Formula	Symmetry	System	Theory	Remark	Substitutional energy [eV]
orthorhombic ordered AlP0.5As0.5	C222	Te atom occupying an As lattice site (Te_As) (site 1 of 2), substituted fraction x = 1/12	r²SCAN	doubtful	1.3
ScZrAl	I4mm	Ta substituting for Zr, 1 in 9	r²SCAN+SOC	-	0.7
rhombohedral ordered Mg1.5Zn0.5GeO4	R-3m	In atom occupying a Ge lattice site (In_Ge), substituted fraction x = 1/4	HSE	doubtful: it includes the strain energy of another functional's geometry	3.6
NbMoSn4	I4/mcm	Bi substituting for Sn, 1 in 16	HSE	-	0.3